Calculated properties

Within DFT-PBEsol, ScZrTaV (Pmm2) is found to have a V/N of 18.5 Å³ per atom. ordered BeSe$_{0.75}$S$_{0.25}$ (No. 215) was studied in DFT (LDA), where its V/N equals 15.6 Å³ per atom.